DFT results

We ran r2SCAN+rVV10 on SnGaSr2N (space group P2_1/m, #11) and found that its electrons per atom (filled shells, Ga 4s) is 1.1, its band centre from the Fermi level (filled shells, Ga 4s) is -7.15 eV, its electrons per atom (filled shells, Ga 4p) is 1.9, its band centre from the Fermi level (filled shells, Ga 4p) is -3.53 eV, its electrons per atom (filled shells, Sn 5s) is 1.5 and its band centre from the Fermi level (filled shells, Sn 5s) is -7.27 eV.
We ran r²SCAN on Au15Ca2Sb2 (space group R-3m, #166) and found that its electrons per atom (filled shells, Au 5d) is 9.8, its band centre from the Fermi level (filled shells, Au 5d) is -4.48 eV, its electrons per atom (filled shells, Sb 5s) is 1.9, its band centre from the Fermi level (filled shells, Sb 5s) is -9.47 eV, its electrons per atom (filled shells, Sb 5p) is 3.5 and its band centre from the Fermi level (filled shells, Sb 5p) is -3.61 eV.
When ZrSrSi3O9 (space group P-6c2, #188) is calculated with r²SCAN, the electrons per atom (filled shells, Zr 4d) is 1.7, the band centre from the valence band top (filled shells, Zr 4d) is -3.24 eV, the electrons per atom (filled shells, Si 3p) is 0.9, the band centre from the valence band top (filled shells, Si 3p) is -4.20 eV, the electrons per atom (filled shells, O 2p) is 5.1 and the band centre from the valence band top (filled shells, O 2p) is -2.43 eV.
When Bi2Pu (space group Cmcm, #63) is calculated with r2SCAN+rVV10, the electrons per atom (filled shells, Pu 6d) is 2.3, the electrons per atom (filled shells, Pu 5f) is 5.5, the band centre from the Fermi level (filled shells, Pu 5f) is -0.95 eV, the electrons per atom (filled shells, Bi 6s) is 1.6, the band centre from the Fermi level (filled shells, Bi 6s) is -10.92 eV and the electrons per atom (filled shells, Bi 6p) is 3.1.
We ran r2SCAN+rVV10 on RhNbTe4 (space group Pmn2_1, #31) and found that its electrons per atom (filled shells, Rh 4d) is 8.3, its band centre from the Fermi level (filled shells, Rh 4d) is -3.35 eV, its electrons per atom (filled shells, Nb 4d) is 4.3, its band centre from the Fermi level (filled shells, Nb 4d) is -2.81 eV, its electrons per atom (filled shells, Te 5s) is 1.8 and its band centre from the Fermi level (filled shells, Te 5s) is -11.66 eV.
When Sn2CuPd6 (space group P4_2/mnm, #136) is calculated with r²SCAN, the electrons per atom (filled shells, Pd 4d) is 9.4, the band centre from the Fermi level (filled shells, Pd 4d) is -3.00 eV, the electrons per atom (filled shells, Cu 3d) is 9.8, the band centre from the Fermi level (filled shells, Cu 3d) is -2.39 eV, the electrons per atom (filled shells, Sn 5s) is 1.3 and the band centre from the Fermi level (filled shells, Sn 5s) is -8.37 eV.
We ran r²SCAN on ZnSr2F6 (space group Cmce, #64) and found that its electrons per atom (filled shells, Zn 3d) is 10, its band centre from the valence band top (filled shells, Zn 3d) is -3.03 eV, its electrons per atom (filled shells, F 2p) is 5.8 and its band centre from the valence band top (filled shells, F 2p) is -2.23 eV.
We ran r²SCAN on IrRu2V (space group P1, #1) and found that its electrons per atom (filled shells, V 3d) is 3.8, its band centre from the Fermi level (filled shells, V 3d) is -2.12 eV, its electrons per atom (filled shells, Ru 4d) is 7.2, its band centre from the Fermi level (filled shells, Ru 4d) is -2.99 eV, its electrons per atom (filled shells, Ir 5d) is 7.8 and its band centre from the Fermi level (filled shells, Ir 5d) is -3.86 eV.